Computed values

Task: estimate the PBEsol+D3(BJ) result for In4Al2B2Sb5As3 (Imm2) (remark: doubtful: it includes the strain energy of another functional's geometry).
Answer: enthalpy of formation 0.23 eV/atom

Task: estimate the r2SCAN+rVV10 result for W4SeS2Te5 (Cm).
Answer: enthalpy of formation -0.34 eV/atom

Q: What does WC give for Fe5Ni7 intermetallic (C2/m) (remark: doubtful: it includes the strain energy of another functional's geometry)?
A: The enthalpy of formation is -0.05 eV/atom.

Task: estimate the mBEEF result for calcium scandium antimonide (CaScSb) (I4/mmm) (remark: doubtful: it includes the strain energy of another functional's geometry).
Answer: enthalpy of formation -0.88 eV/atom

Q: What does rev-vdW-DF2 give for Y3Ag2Al intermetallic (P-3m1) (remark: doubtful: it includes the strain energy of another functional's geometry)?
A: The enthalpy of formation is -0.39 eV/atom.

Q: What does DFT (PBEsol) give for copper metavanadate (CuV2O6) (P-1)?
A: The enthalpy of formation is -1.98 eV/atom.

Task: estimate the DFT (PBEsol) result for Ca2AuAsO6 (C2/m).
Answer: enthalpy of formation -1.78 eV/atom

Task: estimate the HSE06 hybrid DFT result for YScCu intermetallic (I4mm) (remark: doubtful: it includes the strain energy of another functional's geometry).
Answer: enthalpy of formation -0.14 eV/atom